DFT results

When tetragonal ZnSiSb₂ (I4̄2d, tetragonal) is calculated with DFT (r2SCAN), the orientationally averaged effective hole mass (harmonic average) is 0.121 m_e.